Calculated properties

- alpha-quartz SiO2 (P3221), interstitial N, net spin 1 μB at charge 0 and 0 μB at charge -1: HSE06 transition level above valence band (0/-1) 4.88 eV, transition level below conduction band (0/-1) 2.95 eV
- diplatinum silicide (I4/mmm), monocrystalline, zero surface specularity, mean over crystallographic orientations: r2SCAN with spin–orbit coupling + a Boltzmann size-effect model (remark: not checked against measurements; its bulk resistivity comes from a calculation that missed its lab check) thin-film resistivity at 295 K (5 nm thick) 18.5 μΩ cm, thin-film resistivity at 295 K (10 nm thick) 12.5 μΩ cm, thin-film resistivity at 295 K (20 nm thick) 9.07 μΩ cm, thin-film resistivity at 295 K (50 nm thick) 6.78 μΩ cm
- a-HfO$_2$ with an OH site density of 6.7 sites/nm², reaction ZrCl4 → ZrCl3* + Cl*, in-plane cell area 1.19 nm², pressure of the gas 10 Pa: transition-state theory on rev-vdW-DF2//r2SCAN+rVV10 (remark: this method missed its lab check on sticking probabilities; includes a surface proton's move; one patch of a glass that a learned potential made) log10 of the rate constant of the reaction from the adsorbed state in s⁻¹ (250 °C) 5.0
- Ba-alloyed SrTiO$_3$ perovskite with 3 Ba on the Sr sublattice per 4 formula units, lowest arrangement found, (001) film clamped to the lattice of SrMoO3, space group Pm, pseudocubic axes a ≤ b: LDA (remark: the same calculation in r2SCAN+rVV10 missed its lab check; for one orientation of the dopants; the cell is polar, so this may be a frozen ferroelectric's response; r2SCAN+rVV10 missed a lab check of how strain shifts anatase's soft mode; omits the quantum motion that keeps real SrTiO3 non-polar) soft-mode frequency along a 93 cm-1, soft-mode frequency along b 93 cm-1, soft-mode frequency along c 126 cm-1, soft-mode share of the ionic permittivity along a 0.26, soft-mode share of the ionic permittivity along b 0.26, soft-mode share of the ionic permittivity along c 0.19